First-principles data

PBEsol ΔSCF on r2SCAN geometries predicts that a Si atom (bonded to 3 O at 1.63 to 1.68 Å and 1 N at 1.65 Å; bonded to the added N; 4.6 Å into the amorphous SiO2 from the electrode's outer plane) at N on O's site (4.4 Å into the amorphous SiO2 from the electrode's outer plane) in a stack of metal-insulator-metal stack (amorphous SiO2, Ru(0001) electrodes, O excess of 1.1 atoms/nm²) (remark: atoms' shifts narrowly missed their lab check; one small model of the interface; the oxide's binding energies are probably too high) has a Si 2p BE (vs. EF, calibrated to one measured line) of 100.78 eV.

r2SCAN ΔSCF predicts that a Si atom (bonded to 3 O at 1.64 to 1.70 Å and 1 N at 1.74 Å; bonded to the added N; 3.0 Å into the amorphous SiO2 from the electrode's outer plane) at N on O's site (1.5 Å outside the electrode's outer plane) in a stack of amorphous SiO2 between Mo(110) electrodes with 1.8 more O per nm² (remark: atoms' shifts narrowly missed their lab check; one small model of the interface; the stack has a lower, rebuilt form; the oxide's binding energies are probably too high) has a Si 2p BE (vs. EF, calibrated to one measured line) of 102.57 eV.

r2SCAN ΔSCF gives a Si atom (bonded to 2 O at 1.66 to 1.76 Å, 1 N at 1.93 Å and 1 Ti at 2.56 Å; 2.9 Å from the defect's centre; 2.0 Å into the amorphous SiO2 from the electrode's outer plane) at H on O's site (2.0 Å into the amorphous SiO2 from the electrode's outer plane) in a stack of amorphous SiO2 layer between (001)-oriented TiN electrodes with an additional 1.7 oxygen atoms per square nanometre (remark: atoms' shifts narrowly missed their lab check; one small model of the interface; the oxide's binding energies are probably too high) a Si 2p BE (vs. EF, calibrated to one measured line) of 101.58 eV.